First-principles data

neutral B atom interacting with a neutral Ne atom in vacuum, lowest-energy state found, with respect to the isolated atoms | scalar-relativistic CCSD(T) (remark: not checked against measurements; less sure, as one determinant describes the pair poorly) | interatomic potential energy U(r) at r = 0.35 Å 410.5 eV
SiH3Br adsorbed on Si-terminated C49-TiSi2(021) (axes a < c < b) | rev-vdW-DF2 (remark: some starts fell apart, so it may be short-lived) | shortest adsorbate-to-substrate Si–Ti bond distance 3.08 Å | shortest adsorbate-to-substrate H–Ti bond distance 1.92 Å | max. Si-H bond length (adsorbate) 1.54 Å | adsorbate Si–Br bond length 2.25 Å
one Kr atom on free-standing graphene with a six-atom hole (one ring) whose 6 rim atoms each carry one H | transition-state theory on RPBE-D3(0) on r2SCAN+rVV10 geometries (remark: not checked against measurements; rough, by a factor of ten or more; no tunnelling) | log₁₀ of the per-pore translocation rate in s⁻¹ from gas at 25 °C and 1 bar -40.8 | log₁₀ of the per-pore translocation rate in s⁻¹ from gas at 400 °C and 1 bar -14.9
low-density amorphous InGaZnO₄ (5.24 g/cm³), O atom (bonded to 1 In, 1 Ga and 1 Zn at 1.78 to 2.31 Å), no defects, quench #4 | LAK on r2SCAN geometries (remark: such values missed their lab check; a learned potential made the glass) | nuclear quadrupole coupling constant C_Q of ¹⁷O 4.65 MHz
Ge-Sn bond breaking by HF(aq) in GeSn modeled as a GeF₃-SnH₃ cluster, 3 added explicit waters, c(etchant) = 1 mol/L, along the associative path | ωB97M-V/SMD//B3LYP-D4 (remark: this method missed its lab check) | gas-phase electronic contribution to the activation free energy at 25 °C 144.7 kJ mol⁻¹ | implicit-solvent correction to the activation free energy at 25 °C -16.1 kJ mol⁻¹ | zero-point energy contribution to the Gibbs free energy of activation at 25 °C 3.7 kJ mol⁻¹ | ΔH_therm contribution to ΔG‡(25 °C) -3.2 kJ mol⁻¹ | activation entropy term −TΔS‡ at 25 °C 58.5 kJ mol⁻¹
PdMgLiSb [No. 216], geometry optimized at the r²SCAN level | PBEsol + Boltzmann transport with a constant mean free path (remark: the same calculation in r2SCAN missed its lab check; the lattice has imaginary phonons at 295 K in one or more functionals) | 1/(e·abs(mean R_H)) at 295 K 4.03 ×10²² cm⁻³ | Hall-effect mobility at 295 K per nm of carrier mean free path 0.371 cm²/Vs
cyclo[CH(O)CHCHCHCHCH](ad) → C₆H₆(ad) + O(ad) on ruthenium (101̄1) | harmonic transition-state theory on rev-vdW-DF2 (remark: this method missed its lab check on barriers) | log10(k_f/s⁻¹) at 200 °C 8.7 | log10(k_f/s⁻¹) at 300 °C 9.5 | log10(k_f/s⁻¹) at 400 °C 10.1 | log10 of the backward rate constant in site⁻¹ s⁻¹ at 300 °C and unit coverages -1.3
HF adsorbate on non-crystalline SiO₂ with an areal density of 4.1 Si-CH₃ groups per nm², undissociated, 0.69 molecules/nm² | CCSD(T)-corrected RPA+rSE//r2SCAN+rVV10 (remark: not checked against measurements; one small patch, and a learned potential made the glass) | electronic adsorption energy ΔE_ads, exothermic negative -0.38 eV
clean Mo(110) surface, inhibitor layer of HCOOH (bound by HCOOH → CHO2* + ½ H2), lateral cell area: 1.54 nm² | RPBE//r2SCAN+rVV10 (remark: r2SCAN+rVV10 missed its lab check on layers' densities and losses) | stepwise reaction energy per added molecule for a coverage increase from 5.2 to 6.5 molecules/nm² -1.17 eV
hydroxylated m-HfO₂(1̄11) with terminal and bridging OH coverages of 2.3 and 2.3 nm⁻², surface Hf atom (bonded to 6 O, and to F of the adsorbate; 1.7 Å below the adsorbate-free surface's top heavy atom; Hf-O 2.12 to 2.26 Å, Hf-adsorbate F 1.97 Å; one of 2 alike) beside reacted NF3 (split into FN (on O) and 2 × F (on Hf)), adsorbate coverage of 0.76 per nm² | PBEsol ΔSCF on r2SCAN+rVV10 geometries (remark: its lab check passed, but had no case like this; its calibration, in a metal, may not carry over; other products may be lower; less sure for a transition metal in a compound) | Hf 4f7/2 XPS binding energy referred to the vacuum level of the surface before adsorption and calibrated to a single measured peak 21.01 eV
In-Ga-Zn oxide (amorphous, 1:3:6 metal atomic ratio), Zn atom (bonded to 4 O; 3.97 Å from the defect) at interstitial H (charge -1; as H on metal; nearest metals Zn at 1.6 Å, Zn at 1.7 Å, Ga at 2.3 Å, Zn at 2.8 Å and In at 3.1 Å) | DFT (r2SCAN) (remark: not checked against measurements; a learned potential made the glass; usually not the lowest form at this charge; without the cell's charged background, about 0.2 eV higher per unit of positive charge; with the core hole its sign may differ) | Zn 1s BE shift (initial state only) vs. mean Zn BE of the defect-free film 0.47 eV | initial-state zinc 1s core-electron binding energy minus that of the same atom without the defect 0.02 eV
wurtzite ZnO, (Mg_{Zn}–V_{Zn}) defect complex, charge 0, spin 1, about C1 symmetry, nucleus: Zn with 4 O at 1.93 to 2.01 Å, 2.01 Å from the atom with the most spin | hybrid DFT (HSE06) (remark: the isotropic part lacks core polarization) | ⁶⁷Zn A-tensor principal value closest to zero -6.89 MHz | zinc-67 hyperfine interaction along the principal axis of intermediate coupling strength -9.98 MHz | ⁶⁷Zn principal hyperfine coupling constant (largest in magnitude) -10.4 MHz
zircon-type HfSiO₄, Al_{Si}, charge -1, atom: Hf with 8 O at 2.13 to 2.29 Å, 3.0 Å from the defect | r2SCAN ΔSCF (remark: such values missed their lab check, which had only other elements; the frozen core may make Hf's shifts 10 to 20% too large) | Hf 4f core-level shift relative to the perfect crystal -0.52 eV | initial-state contribution to the Hf 4f core-level shift relative to the perfect crystal -0.52 eV | final-state contribution to the Hf 4f core-level shift relative to the perfect crystal 0.00 eV
AlCl₂(OH₂)(g) dissociating to AlCl₂(g) and H₂O(g) | B2GP-PLYP-D3(BJ)//ωB97X-D3(BJ) (remark: not checked against measurements) | BDE(0 K) 0.78 eV
NH₂- and NH-covered beta-phase Si₃N₄(0001) (6.0 and 6.0 per nm², respectively), Ti atom (in C9H21O3Ti; bonded to 3 O, and to N of the surface) of the adsorbed product of the step N-H* + Ti(OiPr)4 → N-Ti(OiPr)3* + iPrOH, adsorbate coverage of 0.67 per nm² | PBEsol ΔSCF on r2SCAN+rVV10 geometries (remark: not checked against measurements; the product may have lower forms; less sure, as electrons probably drifted into a level that the hole pulls down; less sure for a transition metal in a compound) | core-level Ti 2p3/2 binding-energy shift (relative to Ti bonded to 4 O in gaseous Ti(OiPr)4) -1.42 eV
Ti(OiPr)4 adsorbed on hydroxylated bixbyite Y2O3(111), with 3.1 bridging OH per nm², undissociated, 0.52 molecules/nm² | r2SCAN+rVV10 | surface deformation energy 0.68 eV | adsorbate preparation energy 1.34 eV | interaction energy of the deformed adsorbate and surface -5.27 eV | E_c^nl contribution to E_ads -0.97 eV